- Ba3SrCa5 in P63/mcm: r2SCAN meta-GGA magnetisation 0.004 T, spin polarisation at Fermi level -16 %